Computed values

DFT-HSE06 run on Ru3Mo4 (space group I4/mmm), fixed W3Mo4 cell finished: calculated band gap = 0.0 eV
DFT-r2SCAN run on ScPt2Pb (space group Cmcm) finished: calculated band gap = 0.0 eV
WC run on AlAsS2 (space group P2/c) finished: calculated band gap = 0.0 eV
DFT-HSE06 run on Fe5Ni6Ga (space group C2/m) finished: calculated band gap = 0.0 eV